Calculations on a nanosheet of WSeTe in P63mc (3-layer) with rVV10 (remark: doubtful) yield a valence band maximum below the vacuum level of 3.6 eV.
Calculations on InGaS2 in R3m with rev-vdW-DF2 yield a harmonic mean of the directional hole effective masses of 0.283 m₀.